formula & case & theory & remark & formation energy (against CH4(g), HI(g) and H2(g)) [eV] \\
\hline
CH$_2$CH$_2$I adsorbed on (111)-oriented iridium after prior adsorption of 1.9 C₅H₅ groups per nm² & cell cross-section 1.61 nm^2 & optB88-vdW//rev-vdW-DF2 & the same calculation in rev-vdW-DF2 missed its lab check on clean surfaces; the layer has a lower arrangement that the search missed & 0.60 \\